Task: estimate the r2SCAN meta-GGA result for GeSi₂ in No. 138.
Answer: enthalpy of formation 0.07 eV/atom

Q: What does r2SCAN meta-GGA give for Ta₂W₃Si₁₀ in No. 66?
A: The enthalpy of formation is -0.32 eV/atom.

Q: What does r2SCAN meta-GGA give for LaB₃O₆ (lanthanum metaborate) in No. 146?
A: The enthalpy of formation is -2.96 eV/atom.

Q: What does r2SCAN meta-GGA give for MoTc6C in R-3?
A: The enthalpy of formation is 0.05 eV/atom.

Q: What does r2SCAN+rVV10 give for ZnSi2As2Se2 in P-42m?
A: The enthalpy of formation is -0.35 eV/atom.

Q: What does r2SCAN meta-GGA give for PmNi₃Ge₂ in No. 191?
A: The enthalpy of formation is -0.51 eV/atom.

Q: What does r2SCAN meta-GGA give for Mo₂Re₂CN in No. 187?
A: The enthalpy of formation is -0.22 eV/atom.

Q: What does DFT-LDA give for Rb2LiSi4As5Te2 in Cmc21?
A: The enthalpy of formation is -0.31 eV/atom.

Q: What does r2SCAN+rVV10 give for Ba₂NdAlO₅ in No. 4?
A: The enthalpy of formation is -3.32 eV/atom.

Task: estimate the r2SCAN+rVV10 result for Si₃B₄O₁₂ in No. 43.
Answer: enthalpy of formation -2.75 eV/atom

Q: What does HSE06 hybrid DFT give for AsP₇ in No. 146?
A: The enthalpy of formation is 0.09 eV/atom.

Task: estimate the r2SCAN+U+rVV10 result for CuCl₃ in No. 2.
Answer: enthalpy of formation -0.42 eV/atom

Task: estimate the r2SCAN meta-GGA result for VS (vanadium monosulfide) in No. 194.
Answer: enthalpy of formation -1.31 eV/atom
In the lab, VS (P63/mmc) shows a formation enthalpy of -188 kJ/mol (B8, 298 K).

Task: estimate the r2SCAN+U result for Bi₂Ti₂O₇ (bismuth pyrotitanate) in No. 92.
Answer: enthalpy of formation -2.43 eV/atom

Task: estimate the HSE06+D3 result for In2GaSiS3 in P-3m1.
Answer: enthalpy of formation -0.56 eV/atom

Task: estimate the r2SCAN meta-GGA result for Ba₂SiSb₄ in No. 8.
Answer: enthalpy of formation -0.62 eV/atom

Task: estimate the r2SCAN meta-GGA result for CsCu₃SeS₂ in No. 131.
Answer: enthalpy of formation -0.59 eV/atom

Q: What does r2SCAN meta-GGA give for BeSiS₃ in No. 53?
A: The enthalpy of formation is -0.91 eV/atom.

Task: estimate the r2SCAN+rVV10 result for Be5ZnAs2Se3 in I-4m2.
Answer: enthalpy of formation -0.54 eV/atom

Task: estimate the HSE06+D3 result for IBr in Cmcm.
Answer: enthalpy of formation -0.06 eV/atom
When IBr (Cmc21) is measured, the formation enthalpy is -10.5 kJ/mol (298 K).

Task: estimate the r2SCAN meta-GGA result for Mo₃AlGe₄Si in No. 5.
Answer: enthalpy of formation -0.19 eV/atom

Q: What does r2SCAN+rVV10 give for LaYIn₂Bi₂Sb₂ in No. 6?
A: The enthalpy of formation is -0.70 eV/atom.

Q: What does r2SCAN meta-GGA give for Zr₂N in No. 141?
A: The enthalpy of formation is -1.38 eV/atom.

Task: estimate the r2SCAN+rVV10 result for ThBiSb in No. 139.
Answer: enthalpy of formation -0.81 eV/atom